{"formula": "V at an W site in a-W₃₆Si₁₄N₅₀", "case": "site-averaged", "xc": "r²SCAN", "remark": "not checked against measurements; a learned potential made the glass; some hops differ from the host atom's; sites were chosen for an easy hop of the host's atom", "binding energy to a neighboring W vacancy (positive = attractive) [eV]": -0.05}